Ba₂Nb₂O₇ (C2/m) by r2SCAN+rVV10 -> directional harmonic mean hole mass ⟨1/m_h*⟩⁻¹ 2.639 m_0
Cs₄Ga₂H₈ClF (I4/mmm) by vdW-DF3-opt1 -> directional harmonic mean hole mass ⟨1/m_h*⟩⁻¹ 0.943 m_0, mixing energy relative to Cs₂GaH₄F and Cs₂GaH₄Cl in the P4/mmm structure -5.843 meV/atom
In2Ga3P3S3 (Pmm2) by r²SCAN -> directional harmonic mean hole mass ⟨1/m_h*⟩⁻¹ 0.952 m_0, modulus of rigidity (Hill average) 29.06 GPa, Young's modulus E in the Hill approximation 73.59 GPa, Poisson's ratio ν_H in the Hill approximation 0.266, polycrystalline longitudinal sound velocity 4.721 km/s, polycrystalline shear wave velocity 2.665 km/s
Ba4Ca2SnGeTe8 (C2/m) by r²SCAN (remark: doubtful) -> directional harmonic mean hole mass ⟨1/m_h*⟩⁻¹ 0.695 m_0
ordered ZnAs₁.₂₅P₀.₇₅ (P1) by mBJ (remark: doubtful) -> directional harmonic mean hole mass ⟨1/m_h*⟩⁻¹ 0.694 m_0
Li₂CaMgBr₆ (R3) by r²SCAN -> directional harmonic mean hole mass ⟨1/m_h*⟩⁻¹ 1.017 m_0
zirconium orthogermanate (I4₁/amd) by GGA-PBEsol -> directional harmonic mean hole mass ⟨1/m_h*⟩⁻¹ 2.345 m_0
CuIrS₂ (P2₁/m) by TASK (remark: doubtful) -> directional harmonic mean hole mass ⟨1/m_h*⟩⁻¹ 0.680 m_0
BaOsCoO6 (P312) by r²SCAN (remark: doubtful) -> directional harmonic mean hole mass ⟨1/m_h*⟩⁻¹ 1.987 m_0
Li2TeF6 (P-31m) by GGA-PBEsol -> directional harmonic mean hole mass ⟨1/m_h*⟩⁻¹ 1.418 m_0, modulus of rigidity (Hill average) 31.18 GPa, Young's modulus E in the Hill approximation 78.78 GPa, stiffness matrix element C11 88.37 GPa, stiffness matrix element C12 30.41 GPa
RbNaPtC₆N₆ (P312) by DFT-LDA (remark: doubtful) -> directional harmonic mean hole mass ⟨1/m_h*⟩⁻¹ 3.809 m_0
tungstenite (tungsten(IV) sulfide) (P6₃/mmc), two-dimensional (2D) nanosheet, 2-layer stack by rev-vdW-DF2 -> directional harmonic mean hole mass ⟨1/m_h*⟩⁻¹ 1.015 m_0
In₃AlSbAs₃ (Amm2) by r²SCAN (remark: doubtful: the gap is so narrow that the bands may be inverted) -> directional harmonic mean hole mass ⟨1/m_h*⟩⁻¹ 0.077 m_0
ZrBrCl (R3m) by r²SCAN -> directional harmonic mean hole mass ⟨1/m_h*⟩⁻¹ 0.664 m_0
NaBTiO₄ (I4̄) by GGA-PBEsol (remark: doubtful) -> directional harmonic mean hole mass ⟨1/m_h*⟩⁻¹ 3.352 m_0
BaAl2Ga2O7 (P63/m) by r²SCAN -> directional harmonic mean hole mass ⟨1/m_h*⟩⁻¹ 2.276 m_0, modulus of rigidity (Hill average) 79.78 GPa, Young's modulus E in the Hill approximation 205.3 GPa, stiffness matrix element C11 265.0 GPa, stiffness matrix element C12 127.0 GPa, stiffness matrix element C13 85.68 GPa